{"formula": "LiCaTmF6", "sg": "#102", "case": "point defect Ca(Tm), in the growth limit that most favours this defect", "xc": "r2SCAN with HSE06 band edges", "remark": "further charges may be stable", "defect formation energy with EF halfway between the VBM and CBM [eV]": -1.18}
{"formula": "zircon-type calcium chromate", "case": "point defect La(Ca), in the growth limit that most favours this defect", "xc": "r2SCAN with HSE06 band edges", "remark": "further charges may be stable; Its formation energy is below zero at every Fermi level, so either the crystal takes up this defect in bulk, or a competing phase that would limit it isn't listed", "defect formation energy with EF halfway between the VBM and CBM [eV]": -1.03}
{"formula": "Rh", "sg": "Fm-3m", "case": "(100) surface, ending in Rh over Rh", "xc": "r2SCAN", "outward relaxation of surface Rh atoms relative to the slab center [angstrom]": -0.07}
{"formula": "BaRuCrAs2", "sg": "#139", "case": "randomly substituted solid solution", "xc": "r2SCAN", "volume [Å³ per atom]": 22}
{"formula": "(0 0 1)-oriented CuAuSe4 surface", "sg": "#11", "case": "Se termination above Cu, from the bulk band edges", "xc": "HSE06", "electron affinity [eV]": 4.8}
{"formula": "CaZn3(CO3)4", "sg": "R32", "case": "(10-11) surface, ending in O over O and C, from the bulk band edges", "xc": "HSE06", "VBM depth below vacuum [eV]": 7.7}
{"formula": "(1 0 1)-oriented ZrIn2 surface", "sg": "#141", "case": "In termination above In, In and Zr", "xc": "r2SCAN", "surface energy per unit area [J/m2]": 1.2}
{"formula": "ordered AgAlTe0.5Se1.5", "sg": "#5", "case": "point defect F(Se), 4c position, (x, y, z) = (0.25, 0.27, 0.71), growth chemical potentials minimizing the defect's E_form", "xc": "r2SCAN+rVV10 with HSE06 band edges", "defect formation energy with EF halfway between the VBM and CBM [eV]": 1.85}
{"formula": "(0 1 0)-oriented C13H13AgN4O3S surface", "sg": "#2", "case": "H termination above 2 H and C", "xc": "r2SCAN+rVV10", "surface energy per unit area [J/m2]": 0.1}
{"formula": "AgIn3P2Se2", "sg": "P-4m2", "case": "F on Se's site", "xc": "r2SCAN+rVV10 with HSE06 band edges", "remark": "further charges may be stable", "trap level Et − Ev (1-/1+) [eV]": 0.90, "trap depth Ec − Et (1-/1+) [eV]": 0.04}
{"formula": "LaNi3", "sg": "R-3m", "case": "neutral Ni vacancy, site 6c at 0 0 0.33, Ni-rich", "xc": "r2SCAN", "defect formation energy [eV]": 0.7}
{"formula": "TlHgICl2", "sg": "#11", "xc": "r2SCAN+rVV10", "dNN(Hg–Cl) [angstrom]": 2.50, "dNN(Hg–I) [angstrom]": 2.67, "dNN(Tl–Cl) [angstrom]": 3.21}
{"formula": "cesium tetrafluoroantimonate(III) (CsSbF4)", "sg": "#55", "case": "(1 1 0) face, Cs termination above F, from the bulk band edges", "xc": "r2SCAN", "VBM depth below vacuum [eV]": 6.0}
{"formula": "(1 0 1)-oriented ordered CuIn0.5Ga0.5Te2 surface", "sg": "#121", "case": "Te termination above Cu", "xc": "r2SCAN+rVV10", "vacuum work function [eV]": 5.5}
{"formula": "Zr5Sn3B", "sg": "P63/mcm", "case": "(11-20) surface, ending in Zr over 2 Sn", "xc": "r2SCAN", "direction-averaged surface stress (tensile positive) [N/m]": 1.6}
{"formula": "Bi3In5S12", "sg": "C2/m", "case": "Sn on Bi's site, site 4i at 0.45 0 0.29, in the growth that favours it most", "xc": "r2SCAN with HSE06 band edges", "E_f(q = +1, EF = E_VBM) [eV]": -0.30, "E_f(q = 0, EF = E_VBM) [eV]": 0.69, "E_f(q = -1, EF = E_VBM) [eV]": 1.42}
{"formula": "Ru2HfSi", "sg": "#225", "case": "point defect V(Ru), in the growth limit that most favours this defect", "xc": "r2SCAN with HSE06 band edges", "remark": "further charges may be stable", "defect formation energy with EF halfway between the VBM and CBM [eV]": 0.08}
{"formula": "magnesia (MgO)", "case": "diffusion of the Sc(Mg)-V(Mg) complex, rock-salt, q = -1", "xc": "r2SCAN", "remark": "this method missed its lab check", "Em (3D) [eV]": 2.95}
{"formula": "NiBi", "sg": "Cmcm", "case": "(001) surface, ending in NiBi over NiBi", "xc": "r2SCAN", "vacuum work function [eV]": 4.3}
{"formula": "(1 1 0)-oriented Mg5Pd10Si16 surface", "sg": "#216", "case": "3 Si (out of 4 Si) termination above Mg", "xc": "r2SCAN", "vacuum work function [eV]": 4.4}
{"formula": "germanium triphosphide (GeP3)", "sg": "#166", "case": "(0001) face, Ge termination above 3 P", "xc": "r2SCAN", "direction-averaged surface stress (tensile positive) [N/m]": 1.1}
{"formula": "(0 0 1)-oriented Cu2ZnSnTe2Se2 surface", "sg": "#5", "case": "a half layer of Zn termination above Te", "xc": "r2SCAN+rVV10", "direction-averaged surface stress (tensile positive) [N/m]": 0.1}
{"formula": "yttrium oxyfluoride (YOF)", "sg": "#62", "case": "(1 0 0) face, F termination above Y, from the bulk band edges", "xc": "r2SCAN", "electron affinity [eV]": -0.4}
{"formula": "Au0.125Cu1.875O", "sg": "#224", "case": "randomly substituted solid solution", "xc": "HSE06", "theoretical band gap [eV]": 1.9}